Formula; Space group; Case; Functional; Remark; Electron affinity (EA) [eV]
cubic diamond (C); -; (111)-oriented surface, H-terminated 4.1 Å slab; SCAN; -; 0.69
ZrSnS₃Se; Pmn2₁; sheet, 1-layer slab; rMS-RPBEl; doubtful; 5.89
Pb₄SnS₅(100) slab; I4/m; film thickness 9.3 Å; HSE06; doubtful: the cells may differ in a second way, such as a distortion that only some of them made, so their differences needn't come from the stated change; 3.22
YBiO₂I₂; P4mm; sheet, 2 monolayers; r2SCAN+D3(BJ); doubtful; 4.57
WMo₃Se₄Te₄; -; sheet; r2SCAN; doubtful; 4.33
Ba₂CoB₂O₆(100) slab; C2/m; film thickness 12.5 Å; r2SCAN+rVV10; not the ground state; 1.89
Cd₆SSe₄Te(100) slab; C2; film thickness 19.4 Å; LDA; -; 4.86
PbS₂(110) slab; Pa3̄; film thickness 9.7 Å; r2SCAN+SOC; -; 3.60
MgHg3SeTe3; R3m; (11-20) surface, 11.3 Å film; WC; -; 4.33
Rb₃AuSn₄(100) slab; Pmmn; film thickness 10.6 Å; HISS; -; 2.82
ZrSnPtS₆; Cm; sheet, 2 monolayers; MS-B86bl; -; 4.89
SbSe₂; -; sheet; mBEEF; -; 4.07
Sn3Pt2S10; C2/m; sheet, 1 layer; HSE06+D3(BJ); -; 4.43
ordered InAs₀.₅Sb₀.₅(110) slab; Pmc2₁; film thickness 7.7 Å; HSEsol; -; 3.85
Hf₂SnSe₆; -; Pb on the Sn site in a sheet, sublattice concentration 1/4; HSE06; -; 5.85
CdHgAsBr; Pmma; sheet, 1 layer; HISS+SOC; -; 3.64
AgSCO₃F₃; R3̄; sheet, 1-layer slab; r2SCAN+D4; -; 3.73
CaHgO2; P63/mmc; (11-20) surface, 7.1 Å film; HISS; -; 1.71
ZnBi2F8; C2/m; (010) surface, 11.0 Å film; HSE06; doubtful: the cell may not be fully relaxed; 2.76
PuBr₃; Cmcm; sheet, 2 monolayers; LDA+U; -; 5.23
HgBiAs; R3m; (11-20) surface, 8.0 Å film; SG4; -; 3.71
PdTl₂F₆(101̄0) slab; P3̄m1; film thickness 10.2 Å; HSE06; -; 4.18
KPb₂C₂O₆F; P6₃/mmc; sheet, 2 monolayers; TASK; -; 0.80
InAlSe₃; -; neutral missing Se atom (next to 3 Al) in a sheet, calculated in a cell of 45 atoms; PBEsol; doubtful; 5.76
KAuS₃(001) slab; C2/c; film thickness 6.9 Å; HSE06; -; 2.53
AgCd₂GaS₄(100) slab; I4̄2m; film thickness 14.4 Å; HSE12; -; 4.76
HgTeSe₂; -; sheet; HSE12; -; 3.61
Sc2Zr2O7; C2/m; (110) surface, 5.3 Å film; mTASK; -; 1.03
InAl₄P₃Sb₂(112̄0) slab; R3m; film thickness 8.2 Å; SOGGA; -; 4.18
In₂AlPSb₂(100) slab; I4̄m2; film thickness 8.8 Å; r2SCAN+D4; -; 3.86
GaAl₄P₂As₃(100) slab; Imm2; film thickness 7.9 Å; PBEsol; -; 4.34
Cu₂SnS₃(010) slab; Fdd2; film thickness 5.7 Å; HSE06; -; 4.76